AuMgSb (F4̄3m); r²SCAN; net moment: 0.0 μB/atom